DFT results

crystal; symmetry; functional; result
NiTi3Sb2(PO4)6; R3; r2SCAN+U; "⟨V_Bader⟩(Ni) 8.9 Å^3; ⟨V_Bader⟩(Ti) 7.8 Å^3; ⟨V_Bader⟩(Sb) 22.2 Å^3; ⟨V_Bader⟩(P) 2.8 Å^3; ⟨V_Bader⟩(O) 15.8 Å^3"
CoCu; R-3m; r2SCAN meta-GGA; "⟨V_Bader⟩(Co) 10.9 Å^3; ⟨V_Bader⟩(Cu) 11.2 Å^3"
Cs3CuSn4; Pmmn; r2SCAN meta-GGA; "⟨V_Bader⟩(Cs) 43.7 Å^3; ⟨V_Bader⟩(Cu) 23.0 Å^3; ⟨V_Bader⟩(Sn) 45.6 Å^3"
Cs2VBr4Cl2; Fmmm; r2SCAN+U+rVV10; "⟨V_Bader⟩(Cs) 35.6 Å^3; ⟨V_Bader⟩(V) 9.0 Å^3; ⟨V_Bader⟩(Br) 35.6 Å^3; ⟨V_Bader⟩(Cl) 30.8 Å^3"
ScZr6Zn2; C2/m; r2SCAN meta-GGA; "⟨V_Bader⟩(Sc) 13.1 Å^3; ⟨V_Bader⟩(Zr) 22.0 Å^3; ⟨V_Bader⟩(Zn) 23.7 Å^3"
Ca4AlSn3; Pmm2; r2SCAN meta-GGA; "⟨V_Bader⟩(Ca) 16.3 Å^3; ⟨V_Bader⟩(Al) 36.6 Å^3; ⟨V_Bader⟩(Sn) 45.8 Å^3"
YTaON2; Pnma; r2SCAN meta-GGA; "⟨V_Bader⟩(Y) 12.5 Å^3; ⟨V_Bader⟩(Ta) 9.5 Å^3; ⟨V_Bader⟩(O) 12.0 Å^3; ⟨V_Bader⟩(N) 13.6 Å^3"
MnPd2Cu; P4/mmm; r2SCAN meta-GGA; "⟨V_Bader⟩(Mn) 10.7 Å^3; ⟨V_Bader⟩(Pd) 16.8 Å^3; ⟨V_Bader⟩(Cu) 11.8 Å^3"